Relaxed structures from a DFT study of the gas-phase oxidative addition Ru(cod)(CO)2 + H2O → RuH(cod)(OH)(CO)2; cod: 1,5-cyclooctadiene

They can include metastable forms and fragments. Learned potentials proposed many of the starting structures.

A free molecule (10 C, 14 H, 3 O and 1 Ru atoms, singlet), relaxed in ωB97X-D3(BJ):
28
pbc="F F F"
Ru -1.371 -0.505 0.079
C -0.171 0.844 -1.54
H -0.957 0.972 -2.291
C -0.279 1.565 -0.385
H -1.17 2.18 -0.253
C 0.851 1.792 0.603
H 1.798 1.841 0.044
H 0.709 2.79 1.044
C 0.946 0.776 1.757
H 0.246 1.078 2.545
H 1.965 0.8 2.187
C 0.599 -0.648 1.397
H 0.226 -1.254 2.228
C 0.924 -1.293 0.232
H 0.785 -2.377 0.203
C 1.793 -0.692 -0.864
H 2.37 -1.506 -1.329
H 2.536 -0.035 -0.39
C 1.052 0.069 -1.983
H 1.753 0.765 -2.479
H 0.742 -0.642 -2.764
C -1.354 -1.636 -1.421
O -1.427 -2.333 -2.329
C -2.338 -1.751 1.08
O -2.938 -2.477 1.724
H -2.755 0.024 -0.482
O -1.803 0.703 1.727
H -2.73 0.948 1.657

The reactants' complex (10 C, 14 H, 3 O and 1 Ru atoms, singlet), relaxed in ωB97X-D3(BJ):
28
pbc="F F F"
Ru -0.219 -0.692 -1.049
C -0.868 -0.926 0.985
H -1.548 -1.768 1.172
C -1.489 0.22 0.341
H -2.555 0.097 0.115
C -1.141 1.672 0.695
H -0.883 1.739 1.764
H -2.042 2.294 0.575
C -0.023 2.272 -0.175
H 0.492 3.097 0.355
H -0.469 2.721 -1.076
C 1.001 1.258 -0.639
H 1.515 1.489 -1.576
C 1.519 0.253 0.149
H 2.357 -0.317 -0.268
C 1.315 0.163 1.653
H 1.089 1.166 2.042
H 2.274 -0.125 2.112
C 0.218 -0.832 2.043
H 0.666 -1.833 2.157
H -0.2 -0.575 3.036
C -0.385 0.213 -2.716
O -0.631 0.845 -3.649
C -1.602 -1.859 -1.49
O -2.49 -2.555 -1.709
O 1.499 -2.329 -1.482
H 1.238 -3.099 -0.962
H 1.36 -2.587 -2.402
